Task: estimate the r2SCAN meta-GGA result for Zr$_3$Ga in I4/mmm.
Answer: imaginary part of the dielectric constant due to interband transitions at 3 eV 16 and imaginary part of the dielectric constant due to interband transitions at 5 eV 9.6

Q: What does r2SCAN meta-GGA give for Pd$_8$InGe$_2$ in Immm?
A: The imaginary part of the dielectric constant due to interband transitions at 3 eV is 9.3 and the imaginary part of the dielectric constant due to interband transitions at 5 eV is 6.0.